DFT results

Calculations on Au2HgSiS3Se [Cm, No. 8] with HSE06 yield an atomic volume of 25.1 A^3/atom. With HSE06, we obtain for ZrTiTa2Si2 [P4mm, No. 99] (remark: doubtful: the cell is unstable against strain in DFT) a C11 of 197.8 GPa, a C12 of 211.6 GPa, a C13 of 84.16 GPa, a C33 of 359.6 GPa and a C44 of 88.95 GPa.